First-principles data

Formula; Symmetry; Case; Method; Remark; Result
non-crystalline InGaZnO4 formed by cooling at 270 kelvin per picosecond; -; O atom (bonded to 2 In and 1 Zn at 2.01 to 2.05 Å), undefected host, quenched structure no. 5; r2SCAN; "such values missed their lab check; a learned potential made the glass; the sign means little, as η is near 1"; "oxygen-17 quadrupolar coupling C_Q -4.09 MHz; η (EFG) 0.97"
gaseous MoOCl; -; name: chlorooxomolybdenum; r2SCAN-D4//ωB97X-D3(BJ); "not checked against measurements; a ground state's spin is unsure"; "adiabatic electron affinity (AEA) 1.26 eV; anion vertical electron detachment energy (VEDE) 1.28 eV"
Ga adatom on a free-standing GaSe monolayer containing a single top-layer Se vacancy; -; adsorption from the upper side, relaxed; r2SCAN+rVV10; this method missed its lab check; z (mid-plane of the sheet = 0) 3.44 Å
the reaction CH2C(O)CHO* → CH2C(O)CO* + H* on Cu(111); -; -; harmonic transition-state theory on rev-vdW-DF2; this method missed its lab check on barriers; "log10 of the rate constant of the forward reaction in s⁻¹ at 200 °C 5.0; log10 of the rate constant of the forward reaction in s⁻¹ at 300 °C 6.4; log10 of the rate constant of the forward reaction in s⁻¹ at 400 °C 7.4; log10 kb (s⁻¹ per site, unit coverages) at 300 °C 9.7"
CaF2-type cobalt disilicide; -; silicon-site phosphorus; PBEsol; not checked against measurements; "formation energy relative to the unstrained crystal at -1.5% hydrostatic volume strain -22 meV; formation energy relative to the unstrained crystal at +1.5% hydrostatic volume strain 21 meV; formation energy shift under -2% in-plane biaxial strain on (001) -26 meV; formation energy shift under +2% in-plane biaxial strain on (001) 14 meV; formation energy change ΔE_form (uniaxial stress ∥ [100], -1% strain) -4 meV; formation energy change ΔE_form (uniaxial stress ∥ [100], +1% strain) 3 meV"
Ti8C5; No. 166; cell and coordinates from the r²SCAN meta-GGA; LAK + Boltzmann transport with a constant mean free path; the same calculation in r2SCAN missed its lab check; "Hall carrier concentration nH at 295 K (from the magnitude of the mean RH) 1.87 ×10²² cm⁻³; Hall mobility per nm of mean free path at 295 K 1.06 cm² V⁻¹ s⁻¹"
amorphous In-Ga-Zn oxide (In:Ga:Zn = 2:1:1); -; "O atom (neighbours Zn at 1.99 Å (which has 4 O), In at 2.06 Å (5 O), In at 2.18 Å (6 O); 2.84 Å from the defect) at an O vacancy holding one H (charge -1; as H on metal; the missing O was bonded to 2 In and 2 Zn; nearest metals Zn at 1.5 Å, In at 2.1 Å, In at 2.2 Å, Zn at 2.4 Å and In at 3.4 Å)"; HSE06 ΔSCF on r2SCAN geometries; "not checked against measurements; a learned potential made the glass; it may ionize in a larger cell; metals trap two of the electrons, and in HSE06 such forms are almost never as stable as charge +1; without the cell's charged background, about 0.2 eV higher per unit of positive charge"; O 1s core-level shift (CLS) from the mean O binding energy in the pristine film -0.92 eV
C; Fd-3m; Cl on C's site, charge 0, spin 3/2, about C2v symmetry, nucleus: C with 4 C at 1.52 to 1.55 Å, 2.29 Å from the atom with the most spin, mean of 4 alike; HSE06; the ground state is unsure; "A(¹³C) principal value (smallest in magnitude) 10.9 MHz; principal ¹³C hyperfine coupling constant of intermediate magnitude 11.0 MHz; largest-magnitude principal value of the ¹³C hyperfine tensor 13.9 MHz; core contribution to A_iso(¹³C) -0.58 MHz"
gas-phase reaction Hf(CH3O)(MeCp)2(CH3) + HOSiH2OSiH2OH → Hf(OSiH2OSiH2OH)(MeCp)2(CH3) + CH3OH; -; "second reactant: a molecular model of a pair of neighbouring silanols; surface modeled: silica"; ωB97M-V//ωB97X-D3(BJ); "not checked against measurements; a proton relay through the neighboring OH wasn't searched, and can be far lower"; singlet TS enthalpy relative to isolated reactants (T = 298 K) -28.1 kJ mol⁻¹
amorphous mixed oxide of indium, gallium and zinc in the atomic proportions 5:1:3; -; "Zn atom (bonded to 4 O; 3.89 Å from the defect) at an O vacancy (charge +2; the missing O was bonded to 2 In and 1 Zn; nearest metals Zn at 2.0 Å, In at 2.4 Å, In at 2.5 Å, In at 3.4 Å and In at 3.5 Å)"; r2SCAN; "not checked against measurements; a learned potential made the glass; without the cell's charged background, about 0.2 eV higher per unit of positive charge; with the core hole its sign may differ"; "initial-state Zn 1s binding energy relative to the average for zinc in the defect-free film -0.16 eV; change in the atom's initial-state Zn 1s binding energy on introducing the defect 0.09 eV"
near-interface trivalent silicon (two Si back bonds, one O back bond), SiO2 on Si(001); -; 1.2 Å into the Si from interface 1, total charge 0, reaction: Si• + HCl → Si-Cl + H; r2SCAN+rVV10; "one path at one site in one model; the released atom ends up bonded, not free; an end point may not be fully relaxed; not checked against measurements"; total-energy change from separated reactants to separated products -0.01 eV
perovskite cell of 8 BaTiO3 units with 6 of its titanium atoms replaced by zirconium; -; one quasi-random realization, no residual stress; HSE06 on r2SCAN+rVV10 geometries; not checked against measurements; ΔE vs. 0.25 BaTiO3 (perovskite) + 0.75 BaZrO3 (perovskite) 23.4 meV per formula unit
neutral H atom interacting with a neutral Xe atom in vacuum; -; lowest electronic state obtained, classical binary collision, repulsive part of the potential only, energy in the centre-of-mass frame; scalar-relativistic CCSD(T); not checked against measurements; "MTCS at 100 eV 1.33 Å²; MTCS at 300 eV 0.596 Å²; MTCS at 1000 eV 0.216 Å²; MTCS at 3000 eV 0.0698 Å²"
PH3 on α-quartz SiO2(0001) with 9.7 geminal silanols per nm²; -; 0.70 intact molecules per nm²; RPBE-D3//r2SCAN+rVV10; the same calculation in r2SCAN+rVV10 missed its lab check; E_ads (negative for stable adsorption) -0.19 eV
amorphous In-Ga-Zn oxide (In:Ga:Zn = 4:2:3); -; "O atom (bonded to 2 In, 1 Ga and 1 Zn; to 1 In, 1 Ga and 1 Zn without the defect; 2.92 Å from the defect) at interstitial H (charge +1; as a hydroxyl; nearest metals Zn at 2.3 Å, In at 2.6 Å, In at 2.6 Å, Zn at 2.6 Å and In at 3.0 Å)"; HSE06 on r2SCAN geometries; "such values missed their lab check; a learned potential made the glass; the structure isn't a minimum in HSE06; includes a lasting rearrangement of the glass"; oxygen-17 quadrupolar coupling C_Q 1.99 MHz
PH3 on a tetragonal MoSi2(110) surface terminated by both Mo and Si atoms; -; -; rev-vdW-DF2; -; "ΔZPE of adsorption 0.09 eV; Bader net charge Q_ads 0.00 e; work function shift on adsorption at 1 adsorbate per 1.25 nm² -0.30 eV; maximum harmonic vibrational wavenumber of the adsorbate 2304 cm⁻¹"
PtSi(011) slab with one F atom substituted at the Pt site 4.0 Å below its Si-terminated surface; -; off-site relaxation of F, indices for a cell with b < a < c; BEEF-vdW on rescaled rev-vdW-DF2 geometries; the same calculation in rev-vdW-DF2 missed its lab check on pure metals; reaction energy for substituting F for Pt, consuming HF(g) and yielding ½ H2(g) and Pt(s) 2.31 eV
gas-phase dissociation Ti(OtBu)2⁺ → Ti(OtBu) + OtBu⁺ (rearranged); -; -; ωB97M-V//ωB97X-D3(BJ); "not checked against measurements; a ground state's spin is unsure"; ΔE of dissociation at 0 K 4.69 eV
dissociation of adsorbed CHCC into adsorbed CCC and H on the Ni/Si-terminated NiSi(111) surface; -; -; RPBE//rev-vdW-DF2; not checked against measurements; ΔE_rxn (species adsorbed separately) 0.69 eV
amorphous In-Ga oxide (In:Ga = 1:1); -; "In atom (bonded to 7 O; 3.31 Å from the defect) at interstitial H (charge -1; as H on metal; nearest metals Ga at 1.7 Å, In at 2.0 Å, Ga at 2.7 Å, In at 3.3 Å and In at 3.3 Å)"; HSE06 on r2SCAN geometries; "such values missed their lab check, which had only other elements; a learned potential made the glass; usually not the lowest form at this charge"; ¹¹⁵In quadrupolar coupling constant C_Q -169 MHz
single Hf atom on freestanding pristine graphene; -; at the transition state for crossing the sheet; r2SCAN+rVV10; the spin state depends on the k-mesh; "Hf magnetic moment (Hirshfeld) 0.14 Bohr magnetons; total spin moment M_tot 2 Bohr magnetons"
transition state of the gas-phase reaction HfCpCl3 + Si(OH)(NH2)3 → Hf(OSi(NH2)3)Cl3 + CpH; -; "singlet path; second reactant: a molecular model of a silanol on nitride; surface modeled: silicon nitride"; ωB97X-D3(BJ); another of the model's groups binds in the highest saddle, which may lie too low; "length of the developing hydrogen–carbon bond 1.40 Å; MBO of the forming H–C bond 0.48"
gaseous PbCl2; -; name: lead dichloride; PBE0-D3(BJ)//ωB97X-D3(BJ); not checked against measurements; "vertical ionization energy 10.26 eV; adiabatic ionisation energy 9.85 eV; EA_v 1.52 eV; adiabatic electron affinity (AEA) 1.76 eV; anion vertical electron detachment energy (VEDE) 1.93 eV"
gallium arsenide (GaAs); No. 216; constant hydrostatic P = 8 GPa, tension ∥ [100], other σij relaxed, σ and ε referenced to the state under P alone; r2SCAN; -; "deformation enthalpy at 1% elongation 0.6 meV/atom; deformation enthalpy at 2.5% elongation 3.8 meV/atom; deformation enthalpy at 5% elongation 15.6 meV/atom; deformation enthalpy at 7.5% elongation 35.6 meV/atom; deformation enthalpy at 10% elongation 64.1 meV/atom; deformation enthalpy at 12.5% elongation 101.1 meV/atom"